DFT results

Within DFT-r2SCAN, Cu4Si4YZr (P4/mmm) is found to have a bulk modulus of 139 GPa.
Within DFT-PBEsol, Al2InTi3 (P4/mmm) is found to have a bulk modulus of 116 GPa.
Pt4NiCu4 (I4/mmm) was studied in EAM (force field), where its bulk modulus equals 186 GPa.
Within r²SCAN+D3(BJ), SSb2Te2 (P2/m) is found to have a bulk modulus of 29 GPa.
Within PET-OMat-S (machine-learned potential), CN3Nb2Ta2 (Cm) is found to have a bulk modulus of 321 GPa.
Ag3Mg2Sc2Zn (P-4m2) was studied in DFT-HSE06, where its bulk modulus equals 73 GPa.
I4PbTl2 (C2/m) was studied in DFT-PBEsol, where its bulk modulus equals 10 GPa.
Ga2RhSr6 (P-62m) was studied in PET-OMAD-S (machine-learned potential), where its bulk modulus equals 25 GPa.